First-principles data

1. Rb2PdSe2 (Immm): r2SCAN+rVV10 ratio of bulk modulus to shear modulus 2.14, longitudinal sound velocity 3.26 km s⁻¹, shear-wave speed cs 1.75 km s⁻¹, vm 1.95 km s⁻¹, T_Debye 189 K, minimal lattice thermal conductivity (k_min) 0.40 W/(m K)
2. Cu1 Ge2 Mg3 Sc3 (No. 189): r2SCAN meta-GGA (remark: metallic, and in good metals electrons carry most of the heat) ratio of bulk modulus to shear modulus 1.36, longitudinal sound velocity 6.20 km s⁻¹, shear-wave speed cs 3.78 km s⁻¹, vm 4.18 km s⁻¹, T_Debye 467 K, minimal lattice thermal conductivity (k_min) 1.1 W/(m K)